When the Ta_Hf–Ga_Hf complex in ordered Hf0.5Zr0.5O2 in Pc (polar orthorhombic phase, Hf and Zr in alternate (001) planes, charge -1, spin 1/2, about C1 symmetry, nucleus: O with 1 Ta at 2.11 Å, 2 Zr at 2.13 to 2.26 Å and 1 Hf at 2.27 Å, 2.11 Å from the atom with the most spin) is calculated with r2SCAN on HSE06 geometries, the electric quadrupole interaction constant eQV_zz/h of O-17 is 0.89 MHz and the net spin within the atom's Voronoi cell is 0.039 electrons. We ran r2SCAN+rVV10 on a single Ni adatom on bare CoSi2(111), ending in a Si-Co-Si trilayer (not reacted with the substrate) (remark: this method missed its lab check) and found that its energy released on adsorbing a free atom from vacuum (positive if exothermic) is 5.75 eV. We ran PBEsol ΔSCF on r2SCAN+rVV10 geometries on a surface Zr atom (bonded to 6 O, and to C of the adsorbate; 1.6 Å below the adsorbate-free surface's top heavy atom) beside intact adsorbed pyrrole on OH-terminated m-ZrO2(-111) (4.5 bridging OH nm⁻²) (areal coverage of 0.75 per square nanometer) (remark: its lab check passed, but had no case like this; its calibration, in a metal, may not carry over; less sure for a transition metal in a compound) and found that its Zr 3d5/2 binding energy (referenced to the vacuum level of the adsorbate-free surface, calibrated to one measured line) is 185.58 eV. We ran optB86b-vdW on r2SCAN geometries on Hf impurity in zirconium in P63/mmc (remark: the same calculation in r2SCAN missed its lab check on differences between solutes) and found that its equilibrium Ea for diffusion via vacancies, from the ground-state site is 2.91 eV. We ran HSE06 on r2SCAN geometries on a Ga atom (bonded to 4 O; 2.98 Å from the defect) at interstitial H (charge -1; as H on metal; nearest metals Ga at 1.7 Å, Ga at 1.8 Å, Ga at 2.8 Å, Ga at 3.0 Å and Ga at 3.6 Å) in gallium zinc oxide (amorphous, 5 Ga per 1 Zn) (remark: such values missed their lab check; a learned potential made the glass; usually not the lowest form at this charge; includes a lasting rearrangement of the glass) and found that its ⁷¹Ga C_Q is -13.5 MHz. When vacancy-mediated palladium diffusion in wolfram in Pm-3n (W-site substitutional–vacancy pair, vacancy also on the W site) is calculated with r2SCAN (remark: this method missed its lab check on differences between solutes), the diffusion activation energy at the equilibrium vacancy concentration is 6.76 eV and the Ea for diffusion at constant cv is 3.00 eV. When the reaction O-H* + BCl3 + NMe3 → O-BCl2* + NMe3·HCl (first ligand exchange) on SiO2(101) (α-cristobalite, 4.9 single silanols/nm²) (1.63 nm² supercell) is calculated with rev-vdW-DF2//r2SCAN+rVV10 (remark: r2SCAN+rVV10 missed its lab check on barriers; a higher saddle may lie on the way; other bonds change too), the Ea (from the adsorbed state) is 0.80 eV, the transition-state energy relative to the separated reactants is -1.20 eV, the Ea,rev from an intermediate is 1.49 eV and the overall kinetic barrier (largest E_later − E_earlier over all pairs of states, counting desorption) is 1.40 eV. When the pre-reaction complex of the gas-phase oxidative addition PtCl2(CO) + Cl2 → PtCl4(CO) (multiplicity: singlet) is calculated with ωB97M-V//ωB97X-D3(BJ) (remark: not checked against measurements), the ΔH_298 with respect to the isolated reactants is -75.5 kJ mol⁻¹. When the reaction InI2* + F* + HI(g) → InI3* + HF(g) at a top In atom (originally bonded to 3 O and 3 F) on fluorinated bixbyite In2O3(111) with 3.4 F/nm² (1.78 nm² surface cell) is calculated with RPBE//r2SCAN+rVV10 (remark: not checked against measurements; a state may be metastable), the ΔE of ligand uptake is -0.03 eV. When one Se atom on free-standing graphene with a divacancy whose 4 rim atoms each carry one H (at the transition state for passing through) is calculated with r2SCAN+rVV10, the vertical distance from the central plane of the sheet is 0.07 Å, the Se Bader charge is 0.31 e, the μ_Se (PAW sphere) is 0.00 μB, the distance d(Se–C) from the guest Se to the sheet's closest C is 1.99 Å, the greatest distance by which a membrane atom is displaced is 1.22 Å and the distortion energy of the sheet is 4.88 eV. When an O atom (bonded to 3 In and 1 Ga at 2.03 to 2.32 Å) in amorphous In-Ga oxide (In:Ga = 1:1) (defect-free, quenched sample 8) is calculated with HSE06 on r2SCAN geometries (remark: such values missed their lab check; a learned potential made the glass), the ¹⁷O C_Q is -3.20 MHz. When CH2CCH* → CH2C* + CH* on the Mo/Si-terminated tetragonal MoSi2(110) surface is calculated with r2SCAN+rVV10//rev-vdW-DF2 (remark: the same calculation in rev-vdW-DF2 missed its lab check), the barrier height from the adsorbed reactant to the transition state is 1.49 eV. We ran optB88-vdW//rev-vdW-DF2 on the H-transfer step from adsorbed CH2CHCH to the Rh(100) surface, CH2CHCH* → CH2CCH* + H* (remark: not checked against measurements) and found that its energy change of the surface reaction, each species adsorbed on its own is -0.31 eV. We ran r2SCAN on Mg substituting for Co at the coincidence interface of Si-terminated CoSi2(111) with Ta-terminated WC-type TaN(0001) (1 solute per 0.86 nm², 7:12 surface unit cell match, twist angle 10.9°, TaN strain -2.2% and -2.2%) (remark: not checked against measurements; an idealized interface, with no sites tried inside the TaN; the conductor would break within itself first) and found that its free-surface segregation energy from its most stable form, off the lattice sites beside an empty Co site, in bulk CoSi2 (negative if bound) (solute on the CoSi2 fracture surface) is -2.82 eV. When the N_i–Nb_Hf complex in monoclinic hafnium(IV) oxide in P21/c (charge +1, spin 1/2, about C1 symmetry, nucleus: O with 4 Hf at 2.13 to 2.29 Å, 2.79 Å from the atom with the most spin) is calculated with HSE06 (remark: this charge is never the stable one), the ¹⁷O isotropic hyperfine coupling constant is -5.60 MHz, the anisotropic ¹⁷O hyperfine coupling constant b (A∥ = a + 2b) is -2.17 MHz, the electric quadrupole interaction constant eQV_zz/h of O-17 is -0.81 MHz, the electric field gradient asymmetry parameter is 0.55, the net spin within the atom's Voronoi cell is 0.012 electrons and the spin-up minus spin-down s occupation in the atom's PAW sphere is 0.001 electrons. We ran r2SCAN on interstitial Pt in InAl7N8 in Cm (an ordered alloy) and found that its nearest-neighbour Pt–N distance, charge state +4 is 2.13 Å, its nearest-neighbour Pt–N distance, charge state +2 is 1.83 Å, its nearest-neighbour Pt–N distance, charge state +1 is 1.89 Å and its nearest-neighbour Pt–N distance, charge state 0 is 2.03 Å.